First-principles data

## In$_6$Sb$_5$N (space group P31m, #157), (0001) in-plane biaxial strain of -3.6%
rev-vdW-DF2 results
DOS near E$_F$ (about ±0.4 eV): 0.143 states/eV per atom

## NbTa$_5$C$_6$ (space group Pmmm, #47), (001) in-plane biaxial strain of -0.75%
PBEsol results
remark: doubtful
DOS near E$_F$ (about ±0.4 eV): 0.307 states/eV per atom

## Nb$_3$Ta$_3$CN$_5$ (space group Cm, #8), (001) in-plane biaxial strain of +0.8%
PBEsol results
DOS near E$_F$ (about ±0.4 eV): 0.276 states/eV per atom
total energy per atom referenced to zero strain: 2.739 meV per atom
mean biaxial stress (tension positive): 5.353 GPa

## VTiNb$_2$S$_8$ (space group Cm, #8), (001) in-plane biaxial strain of +3%
PBE results
DOS near E$_F$ (about ±0.4 eV): 0.471 states/eV per atom
spin polarisation near the Fermi level: 28.19 %
largest atomic spin magnetic moment: 1.098 μ_B

## Si$_{11}$C (space group Cm, #8)
PBE results
DOS near E$_F$ (about ±0.4 eV): 0.075 states/eV per atom

## TaPO (space group P2$_1$/c, #14)
r2SCAN results
DOS near E$_F$ (about ±0.4 eV): 0.315 states/eV per atom

## GaInSe$_2$Te (space group P3m1, #156)
PBEsol+D3(BJ) results
DOS near E$_F$ (about ±0.4 eV): 0.327 states/eV per atom

## PbGe$_2$SnTe$_5$ (space group P3m1, #156), P3m1 ordering, 10% unlike pairs
vdW-DF-cx results
DOS near E$_F$ (about ±0.4 eV): 0.538 states/eV per atom